Calculations on Al$_{2}$Ga$_{2}$ScN$_{5}$ (R3m, No. 160) ((0001) biaxial strain, ε = -1%) with vdW-DF-cx yield a calculated VBM–CBM gap of 2.7 eV. With DD-r2SCANH, we obtain for CaK$_{2}$H$_{3}$F (Immm, No. 71) (+1% biaxial strain parallel to (001), zero out-of-plane strain) a calculated VBM–CBM gap of 6.4 eV. With HSE12s, we obtain for In$_{2}$Rh$_{3}$Ti (P4/mmm, No. 123) a calculated VBM–CBM gap of 0.0 eV. With r2SCAN meta-GGA, we obtain for OsRbCsO$_{2}$F$_{4}$ (Cm, No. 8) a calculated VBM–CBM gap of 1.7 eV. Calculations on Zr$_{3}$SeS$_{5}$ (R3, No. 146) with SCAN+rVV10 yield a calculated VBM–CBM gap of 1.2 eV. With HSE06 hybrid DFT, we obtain for AlRu$_{2}$Fe (R$\bar{3}$m, No. 166) a calculated VBM–CBM gap of 0.0 eV. Calculations on GeSb$_{4}$Se$_{7}$ (P$\bar{3}$m1, No. 164) with rVV10 yield a calculated VBM–CBM gap of 0.0 eV. Calculations on Cs$_{2}$SeN$_{2}$ (R$\bar{3}$m, No. 166) with DD-r2SCANH yield a calculated VBM–CBM gap of 2.5 eV.